Calculated properties

When the aqueous cleavage of the Sn-O bond of Sn(OH)3-OGa(OH)2(H2O) (a cluster model of an oxide of In, Ga, Zn or Sn, such as IGZO or ITO) by H2O2 (keeping its O-O bond) (3 extra explicit H2O, [etchant] = 1 M, incoming ligand coordinates to the metal first) is calculated with r2SCAN-D4/SMD//B3LYP-D4 (remark: this method missed its lab check; includes the metal's uptake of water; the metal may hold too few waters; forms with a further bridge, which can be much lower, were left out), the G(product complex) − G(separated reactants) at 25 °C is -59.9 kJ mol⁻¹.

When HF attack on the Si-Si bond of SiH2(NH2)-SiH3 in water (cluster model of silicon-rich silicon nitride) (1 M etchant, 3 more waters treated explicitly, associative channel) is calculated with ωB97M-V/C-PCM//B3LYP-D4 (remark: this method missed its lab check), the G(product complex) − G(separated reactants) at 25 °C is -144.1 kJ mol⁻¹.

We ran PBE0-D3(BJ)/SMD//B3LYP-D4 on Si–O bond cleavage in Si(OH)F2-OSiH3 (SiO2 cluster model) by acetic acid in aqueous solution (1 M etchant, 3 more waters treated explicitly, associative channel) (remark: this method missed its lab check) and found that its G(product complex) − G(separated reactants) at 25 °C is 44.8 kJ mol⁻¹.

We ran ωB97M-V/C-PCM//B3LYP-D4 on the aqueous cleavage of the Si-O bond of Si(OH)3-OSiH3 (a cluster model of SiO2) by H3PO4 with H3O⁺ (3 further explicit waters, etchant at 1 mol/L, its parts already together, associative path) (remark: this method missed its lab check) and found that its G(product complex) − G(separated reactants) at 25 °C is 41.5 kJ mol⁻¹.

When the aqueous cleavage of the Si-Si bond of SiH(SiH3)(OH)-SiH3 (a cluster model of silicon) by water (helped by NH3) (3 further explicit waters, etchant at 1 mol/L, associative path) is calculated with ωB97M-V/SMD//B3LYP-D4 (remark: this method missed its lab check), the G(product complex) − G(separated reactants) at 25 °C is -71.9 kJ mol⁻¹.

When the breaking of the silicon-silicon bond in Si(OH)3-SiF3 (a molecular model of silicon) by the F⁻ ion in water (1 M etchant, 3 more waters treated explicitly, associative channel) is calculated with PBE0-D3(BJ)/SMD//B3LYP-D4 (remark: this method missed its lab check), the G(product complex) − G(separated reactants) at 25 °C is -74.3 kJ mol⁻¹.

When the aqueous cleavage of the Si-Ge bond of Si(OH)2F-GeH3 (a cluster model of SiGe) by OH⁻ (3 further explicit waters, etchant at 1 mol/L, associative path) is calculated with PBE0-D3(BJ)/SMD//B3LYP-D4 (remark: this method missed its lab check), the G(product complex) − G(separated reactants) at 25 °C is -103.7 kJ mol⁻¹.

When the aqueous cleavage of the Si-N bond of Si(OH)2F-NHSiH3 (a cluster model of silicon nitride) by H2PO4⁻ (3 further explicit waters, etchant at 1 mol/L, associative path) is calculated with ωB97M-V/C-PCM//B3LYP-D4 (remark: this method missed its lab check), the G(product complex) − G(separated reactants) at 25 °C is -33.2 kJ mol⁻¹.

When the aqueous cleavage of the Ti-N bond of Ti(OH)3-NHTi(OH)3 (a cluster model of the oxidised surface of a nitride of Ti) by oxalic acid (3 extra explicit H2O, [etchant] = 1 M, incoming ligand coordinates to the metal first) is calculated with ωB97M-V/C-PCM//B3LYP-D4 (remark: this method missed its lab check; includes the metal's uptake of water; the metal may hold too few waters; forms with a further bridge, which can be much lower, were left out), the G(product complex) − G(separated reactants) at 25 °C is -178.2 kJ mol⁻¹.

When Ge-Si bond breaking by OH⁻(aq) in SiGe modeled as a Ge(SiH3)(OH)2-SiH3 cluster (1 M etchant, 2 more waters treated explicitly, associative channel) is calculated with ωB97M-V/C-PCM//B3LYP-D4 (remark: this method missed its lab check), the G(product complex) − G(separated reactants) at 25 °C is -32.2 kJ mol⁻¹.

We ran ωB97M-V/SMD//B3LYP-D4 on the Ge(GeH3)(OH)2-GeH3 + F⁻ reaction in water (Ge-Ge cleavage, Ge cluster model) (1 M etchant, 2 more waters treated explicitly, associative channel) (remark: this method missed its lab check) and found that its G(product complex) − G(separated reactants) at 25 °C is 2.9 kJ mol⁻¹.

When aqueous-phase Ge–O hydrolysis of Ge(OH)3-OSiH3, a cluster mimicking the oxide on SiGe, with H3O⁺ as the acid (1 M etchant, 4 more waters treated explicitly, associative channel) is calculated with r2SCAN-D4/SMD//B3LYP-D4 (remark: this method missed its lab check; probably too high, as the hydronium must stay beside the bond), the G(product complex) − G(separated reactants) at 25 °C is 27.5 kJ mol⁻¹.